Formula; Symmetry; Theory; K_0 [GPa]
cerium nickel boride CeNi₄B; P6/mmm, no. 191; DFT (r2SCAN); 174
MgB₂C₂; Imm2, no. 44; DFT (r2SCAN); 161
KTa(BO₃)₂; R-3c, no. 167; DFT (r2SCAN); 59
intermetallic GdIr; Fm-3m, no. 225; DFT (r2SCAN); 102